* α-Al2O3 (space group R-3c), N on O's site next to Zr on Al's site, charge -1, spin 1/2, about C1 symmetry, nucleus: Al with 6 O at 1.81 to 1.99 Å, 3.58 Å from the atom with the most spin: r2SCAN on HSE06 geometries (remark: the isotropic part lacks core polarization) isotropic hyperfine parameter a for ²⁷Al 16.9 MHz, b(²⁷Al) = (A∥ − A_iso)/2 0.78 MHz
* wurtzite aluminum nitride, Zn-Ti pair (Zn_Al–Ti_Al), charge -1, spin 1/2, about Cs symmetry, nucleus: Al with 4 N at 1.86 to 1.89 Å, 3.01 Å from the atom with the most spin, mean of 2 alike: DD-PBE0 on HSE06 geometries (remark: the isotropic part lacks core polarization) isotropic hyperfine parameter a for ²⁷Al 14.0 MHz, b(²⁷Al) = (A∥ − A_iso)/2 0.75 MHz